Computed values

silver incorporated at one Si lattice site 0.6 Å beneath the Si-terminated (111) surface of TiSi2 (C54) (axes a < b < c) was studied in rev-vdW-DF2 (remark: the clean surface is partly reconstructed; metastable, as a structure with a displaced host atom lies lower), where its height of the silver atom over the uppermost atoms of the pristine surface equals 0.13 Å, its Δr(Ag) relative to the lattice site equals 0.76 Å, its Ag–Si nearest-neighbour distance equals 2.52 Å, its Ag–Ti nearest-neighbour distance equals 2.71 Å, its net charge on silver (Bader partitioning) equals -0.43 e and its maximum host-atom displacement equals 0.12 Å.
Ag in place of one Ni atom 0.3 Å below the Ni/Si-terminated NiSi(111) surface (axes b < a < c) was studied in rev-vdW-DF2, where its height of the silver atom over the uppermost atoms of the pristine surface equals 0.43 Å, its Δr(Ag) relative to the lattice site equals 0.76 Å, its Ag–Si nearest-neighbour distance equals 2.50 Å, its Ag–Ni nearest-neighbour distance equals 2.75 Å, its net charge on silver (Bader partitioning) equals -0.23 e and its maximum host-atom displacement equals 0.40 Å.